Within DD-RSH-CAM, the point defect Ge_Zr in antiferroelectric lead zirconium oxide (remark: this charge state isn't settled) is found to have a distance from the Ge atom to its nearest neighbour, O (charge +3) of 1.75 Å, a displacement of the Ge atom from the lattice site (charge +3) of 0.58 Å, a distance from the Ge atom to its nearest neighbour, O (charge 0) of 1.78 Å, a displacement of the Ge atom from the lattice site (charge 0) of 0.22 Å, a distance from the Ge atom to its nearest neighbour, O (charge -2) of 1.87 Å and a displacement of the Ge atom from the lattice site (charge -2) of 0.44 Å.

Within r²SCAN, Ge on La's site in rhombohedral LaAlO3 [R-3c] is found to have a distance from the Ge atom to its nearest neighbour, O (charge +1) of 1.88 Å, a displacement of the Ge atom from the lattice site (charge +1) of 1.06 Å, a distance from the Ge atom to its nearest neighbour, O (charge -1) of 2.07 Å and a displacement of the Ge atom from the lattice site (charge -1) of 0.57 Å.